DFT results

DFT (r2SCAN) predicts that Zr2Pt9Zn (P4/mmm) has a bare Drude plasma energy of 3.51 eV, a lowest bare plasma energy over all polarisations of 3.36 eV, an absorptance averaged over the solar spectrum in the opaque limit of 42 %, a VLT (10 nm film) of 11 %, a width of the photon-energy range with hyperbolic dispersion of 0.00 eV and a mean imaginary dielectric constant ε₂ due to interband transitions at wavelengths of 800 to 2500 nm of 26. DFT (r2SCAN) predicts that LaCuSbO (P4/nmm) has a bare Drude plasma energy of 3.47 eV, a lowest bare plasma energy over all polarisations of 1.36 eV, a position of the lowest plasmon resonance of 1.78 eV, a spectral width of the transmission window above the plasmon of 0.50 eV, an absorptance averaged over the solar spectrum in the opaque limit of 59 % and a VLT (10 nm film) of 72 %. DFT (r2SCAN) predicts that Ti2MnFe3 (P63/mmc) has a bare Drude plasma energy of 2.63 eV, a position of the lowest plasmon resonance of 9.60 eV, a plasmonic figure of merit −ε′/ε″ at 633 nm of 0.04, an absorptance averaged over the solar spectrum in the opaque limit of 40 %, a VLT (10 nm film) of 17 % and a width of the photon-energy range with hyperbolic dispersion of 0.00 eV. DFT (r2SCAN) predicts that Sc5Ru4Cd (P4/mmm) has a bare Drude plasma energy of 5.51 eV, a lowest bare plasma energy over all polarisations of 5.23 eV, a position of the lowest plasmon resonance of 11.25 eV, an absorptance averaged over the solar spectrum in the opaque limit of 42 %, a VLT (10 nm film) of 31 % and a width of the photon-energy range with hyperbolic dispersion of 0.00 eV.